Computed values

Ca8MnSi2O14 (C2) by PBE+U => max. atomic spin moment m_s 3.040 μ_B
Mn2Nb2O7 (Fd-3m) by PBE+U => max. atomic spin moment m_s 4.670 μ_B
MnTaF7 (P2_1/m) by DFT-r2SCAN => max. atomic spin moment m_s 4.650 μ_B
LiCr3O8 (Pnnm), spins antiparallel between neighbouring (001) planes by DFT-r2SCAN => max. atomic spin moment m_s 2.287 μ_B, energy difference ΔE relative to the ferromagnetically initialised solution -4.48 meV per Cr atom
NiHg2Al4 (Cmcm) by DFT-PBE => max. atomic spin moment m_s 0.000 μ_B
BaSr3Ni4F16 (Cm) by DFT-r2SCAN => max. atomic spin moment m_s 1.760 μ_B
VFeP2S6 (C2), +2% (001) biaxial strain by DFT-HSE06 => max. atomic spin moment m_s 3.491 μ_B
CoBrCl, sheet, +0.5% biaxial strain in its plane by HSEsol => max. atomic spin moment m_s 2.642 μ_B
ScBi2FeO6 (R3), -1.2% uniaxial strain along [0001] by DFT-PBEsol => max. atomic spin moment m_s 3.936 μ_B, strain energy 0.828 meV/atom, σ (uniaxial, tension positive) -1.407 GPa
NiZnCr3O8 (Cmc21) by DFT-r2SCAN => max. atomic spin moment m_s 2.340 μ_B
Sr3CoV2O9 (P-3m1) by DFT-r2SCAN => max. atomic spin moment m_s 2.690 μ_B
LuMn6GaGe5 (P6mm) by DFT-PBE => max. atomic spin moment m_s 2.070 μ_B